{"compound": "the reaction cyclo[C(CHCH)CH(O)CHCHCHCH]* + O* → cyclo[C(CHC)CH(O)CHCHCHCH]* + OH* on Ru(10-15)", "method": "rev-vdW-DF2", "remark": "not checked against measurements", "reaction energy (each species adsorbed separately) [eV]": -0.41}
{"compound": "reaction Mo((CH3)3CN)2Cl* → Mo((CH3)3CN)2* + Cl* on Mo(110)", "method": "optB88-vdW//rev-vdW-DF2", "remark": "this method puts whole depositions too far uphill; a ligand is bound by another atom than usual", "reaction energy (each species adsorbed separately) [eV]": -0.95}
{"compound": "amorphous SiO2", "system": "reaction Si-O + HBr → Si-Br + H-O of one molecule with one Si-O bond, at one 1.62 Å bond picked for a low product, with the attacked Si bonded to 4 O, and the leaving O to 2 Si at an angle of 143° to the bond", "method": "r²SCAN on r²SCAN+rVV10 geometries", "remark": "the same calculation in r2SCAN+rVV10 missed its lab check on reaction energies; a learned potential made the glass", "reaction energy (from the free gas and the empty glass, negative if favourable) [eV]": -0.01}